PBE+D3(BJ) run on monoclinic ordered Ga0.5Al0.5Sb in Cm, no. 8, +1.12% shear strain between [100] and [010] finished: DOS within ~0.2 eV of EF = 0.392 states/eV per atom, mean magnitude of the group velocity on the Fermi surface = 9.142 10⁵ m/s
r²SCAN run on rhombohedral TiCrC2 in R-3m, no. 166, +1.5% biaxial strain in the (11-20) plane finished: DOS within ~0.2 eV of EF = 0.432 states/eV per atom, mean magnitude of the group velocity on the Fermi surface = 3.136 10⁵ m/s